DFT results

1. initially clean (100) surface of ZrN after 7.2 N per nm² have each been replaced by 2 O, simulation cell with a 0.84 nm² cross-section parallel to the surface: r2SCAN+rVV10 (remark: a rebuilt layer, which a real surface needn't reach) mean Bader charge of added O bonded to 2 Zr -1.24 e, d_O-Zr (avg.), added O bound to 2 Zr 1.993 Å
2. Si(111)(2×2) + 5.2 Cl/nm², adsorbed on the bare adatom–rest-atom surface, simulation cell with a 1.53 nm² cross-section parallel to the surface: r2SCAN+rVV10 (remark: a rebuilt layer, which a real surface needn't reach) mean Bader charge of added Cl bonded to 1 Si -0.76 e, d_Cl-Si (avg.), added Cl bound to 1 Si 2.070 Å
3. Ru(101̄0) + 1.1 F/nm² (adsorbed on the bare surface), simulation cell with a 0.92 nm² cross-section parallel to the surface: r2SCAN+rVV10 (remark: r2SCAN+rVV10's magnetism here may be an artefact) mean Bader charge of added F bonded to 2 Ru -0.66 e, d_F-Ru (avg.), added F bound to 2 Ru 2.112 Å
4. tetragonal SrTiO₃(001) in a reconstructed, hydroxylated SrO-terminated form with OH shared between two Sr and lattice OH, after Cl substitution of 0.8 OH nm⁻², simulation cell with a 1.21 nm² cross-section parallel to the surface: r2SCAN+rVV10 mean Bader charge of added Cl bonded to 2 Sr -0.82 e, d_Cl-Sr (avg.), added Cl bound to 2 Sr 2.990 Å